First-principles data

AlMe2Cl adsorbed on AlN(10-10), with one NH2 on each top Al and one H on each top N, molecularly adsorbed at 1.08 per nm²
functional: ωB97M-V//r2SCAN+rVV10
remark: not checked against measurements
adsorption energy (against half a free [AlMe2Cl]2 molecule): -1.14 eV